Calculated properties

r²SCAN predicts that Zr2CS2 (P-3m1) has a computed bandgap of 0.00 eV. r2SCAN+U gives rhombohedral FeNi$_6$O$_7$ (R-3, #148) a bulk elastic modulus of 207 GPa. r²SCAN predicts that Co12Pt4N3 (I4/mmm) has a bulk elastic modulus of 236 GPa. r²SCAN gives tetragonal CaLiSbS (P4/nmm, #129) a magnetic moment of 0.00 μB per atom. r2SCAN+rVV10 gives rhombohedral C$_5$HB$_2$N$_2$ (R-3m, #166) a formation enthalpy of -0.56 eV atom⁻¹. r²SCAN gives B2 ZnTi an atomic volume of 15.2 Å³/atom. r2SCAN+rVV10 predicts that monoclinic ZrSc$_2$O$_5$ (P2$_1$/c, #14) (NM calculation) has an atomic volume of 11.9 Å³/atom. r²SCAN predicts that monoclinic Sn$_5$C (Pc, #7) has a magnetic moment of 0.00 μB per atom. r2SCAN+rVV10 gives monoclinic In$_2$Te$_3$ (indium sesquitelluride) (Cc, #9) a magnetic moment of 0.00 μB per atom. r²SCAN gives triclinic Rh$_2$BaSiS$_6$ (P-1, #2) a ρ of 4.22 g/cm^3, a ΔE vs. competing phases of 30 meV/atom and a cohesion energy of 4.60 eV atom⁻¹. r²SCAN gives BaZn4O5 (I-4) an atomic volume of 13.6 Å³/atom. r²SCAN gives rhombohedral Hf$_2$GeN$_4$ (R-3, #148) a magnetic moment of 0.00 μB per atom. r²SCAN predicts that monoclinic MoTi$_3$N$_5$ (C2/m, #12) has a ρ of 5.61 g/cm^3, a cohesion energy of 6.32 eV atom⁻¹ and an electronic DOS g(E$_F$) of 0.21 per eV per atom. r2SCAN+rVV10 gives cubic SnPtLuLi (F-43m, #216) a formation enthalpy of -0.99 eV atom⁻¹. r²SCAN gives a trigonal VCr$_4$CuS$_8$(02-21) slab (P3m1, #156) (remark: may be polar) a surface energy of 0.74 J/m2. r²SCAN predicts that YHf3N3 (I4132) has a ρ of 11.22 g/cm^3, a ΔE vs. competing phases of 93 meV/atom, a cohesion energy of 6.99 eV atom⁻¹ and an electronic DOS g(E$_F$) of 0.44 per eV per atom. r²SCAN gives cubic AlFeRu$_2$ (Fm-3m, #225) a highest magnetic moment on any atom of 3.11 μ_B, a magnetic polarization J of 0.00 T, a magnitude of the spin polarisation P at the Fermi energy of 0.00 % and a ferromagnetic stabilization energy relative to the lowest competing magnetic order of -52 meV per magnetic atom. r²SCAN predicts that trigonal Ta$_4$Si$_3$ (P-31m, #162) has an atomic volume of 15.6 Å³/atom. r²SCAN predicts that hexagonal Hf$_2$ZnCaN$_4$ (P6$_3$mc, #186) has a computed direct gap E$_g$^dir of 1.94 eV. r²SCAN predicts that cubic Be$_{32}$Co$_4$Fe$_{11}$Hf (F-43m, #216) has a formation enthalpy of -0.22 eV atom⁻¹. r²SCAN gives Mg2Ge3O8 (C2/m) a magnetic moment of 0.00 μB per atom. r2SCAN+rVV10 gives Mg4SnO5 (I4/mmm) a formation enthalpy of -2.66 eV atom⁻¹. r²SCAN predicts that SrW3 (Cmcm) (remark: the magnetic order is undecided) has a magnetic moment of 0.00 μB per atom. HSE06 gives tetragonal CuSiP$_2$ (I-42d, #122) a computed bandgap of 0.00 eV.